Computed values

Calculations on rhombohedral Al2MgGeO6 [R3] with HSE06+BSE yield a BSE refractive index at 589 nm of 1.885.
With PET-OMAD-S (machine-learned potential), we obtain for Pb3GeSn2 [P3m1] (remark: without LO-TO splitting) a highest-frequency Γ mode without LO–TO splitting of 191 1/cm.
With DFT (PBEsol), we obtain for rhombohedral ordered InP0.25Sb0.75 [R3m] an elastic constant C33 of 87.32 GPa, an elastic constant C44 of 19.50 GPa, a Poisson's ratio (Voigt–Reuss–Hill average) of 0.299, a Vickers hardness predicted by an empirical model of 3.259 GPa, a longitudinal sound speed in the polycrystalline material of 3.698 km s⁻¹ and a S-wave velocity of the polycrystalline material of 1.979 km s⁻¹.
With MS1, we obtain for SrMg2Ti2O7 [Imm2] (at 12 GPa) (remark: doubtful) a cell volume per atom of 10.4 Å3/atom.
Calculations on K2PtTe2 [Cmc21] with SevenNet-0 (machine-learned potential) yield a wavenumber of the lowest-lying optical phonon at the Brillouin zone centre (negative if imaginary) of 11.40 1/cm.
With GW (G0W0@HSE06), we obtain for tetragonal CuLaOS [P4/nmm] a calculated band gap E_g of 3.06 eV. Experiment gives it a band gap of 3.1 eV (ZrCuSiAs type, direct).
With SCAN, we obtain for orthorhombic RuTi3 [Immm] an average DOS within approximately ±0.2 eV of the Fermi level of 1.019 states/eV per atom and an avg. Fermi velocity v_F of 2.754 10⁵ m/s.
Calculations on orthorhombic PtCoSi2 [Pmc21] with DFT (LDA) yield an average DOS within approximately ±0.2 eV of the Fermi level of 0.232 states/eV per atom.
With hybrid DFT (HSE06), we obtain for tetragonal GaIn2AsSb2 [P-4m2] a cell volume per atom of 30.6 Å3/atom.
Calculations on MnCo2Pd [P4mm] with DFT (r2SCAN) (remark: doubtful: it relaxed to a cell whose proportions differ from the given one's by over 8%; without LO-TO splitting) yield a highest-frequency Γ mode without LO–TO splitting of 255 1/cm.
Calculations on Li3TaSe4 [P-43m] with DFT (r2SCAN) yield a cell volume per atom of 30.6 Å3/atom.
Calculations on orthorhombic InRb3I4 [Cmmm] with DFT (PBEsol) yield a bulk elastic modulus of 13 GPa.